Calculated properties

Calculations on the gas-phase reaction AuCl(PF3) → AuCl + PF3 with a collision-limit estimate on ωB97M(2)//PBE0-D3(BJ) (remark: not checked against measurements) yield a common logarithm of an upper bound on the high-pressure-limit rate constant in s⁻¹ at 200 °C of -6.7, a common logarithm of an upper bound on the high-pressure-limit rate constant in s⁻¹ at 300 °C of -2.3 and a common logarithm of an upper bound on the high-pressure-limit rate constant in s⁻¹ at 400 °C of 0.7. With a collision-limit estimate on PBE0-D3(BJ), we obtain for the gas-phase reaction SePh2 → SePh + Ph (remark: not checked against measurements) a common logarithm of an upper bound on the high-pressure-limit rate constant in s⁻¹ at 200 °C of -13.9, a common logarithm of an upper bound on the high-pressure-limit rate constant in s⁻¹ at 300 °C of -8.1 and a common logarithm of an upper bound on the high-pressure-limit rate constant in s⁻¹ at 400 °C of -4.0. With a collision-limit estimate on PBE0-D3(BJ), we obtain for the gas-phase reaction Ru(C2H4)(CO)4 → Ru(C2H4)(CO)3 + CO (remark: not checked against measurements) a common logarithm of an upper bound on the high-pressure-limit rate constant in s⁻¹ at 200 °C of 2.3, a common logarithm of an upper bound on the high-pressure-limit rate constant in s⁻¹ at 300 °C of 5.1 and a common logarithm of an upper bound on the high-pressure-limit rate constant in s⁻¹ at 400 °C of 7.0. Calculations on the gas-phase reaction [Al(OMe)3]2 → 2 Al(OMe)3 with a collision-limit estimate on PBE0-D3(BJ) (remark: not checked against measurements) yield a common logarithm of an upper bound on the high-pressure-limit rate constant in s⁻¹ at 200 °C of -9.6, a common logarithm of an upper bound on the high-pressure-limit rate constant in s⁻¹ at 300 °C of -4.5 and a common logarithm of an upper bound on the high-pressure-limit rate constant in s⁻¹ at 400 °C of -1.0.